Crystal	System	Theory	Remark	Interlayer relaxation between cation layers 1 and 2 relative to the bulk (numbered from the surface, averaged over both faces) [%]	Interlayer relaxation between cation layers 2 and 3 relative to the bulk (numbered from the surface, averaged over both faces) [%]	Interlayer relaxation between cation layers 3 and 4 relative to the bulk (numbered from the surface, averaged over both faces) [%]
a free-standing (100) film of 6 cation layers cut from monoclinic (P21/c) HfO2	in-plane lattice relaxed, with areas as cut, bare	r2SCAN+rVV10	this method missed its lab check	-2.0	0.3	0.0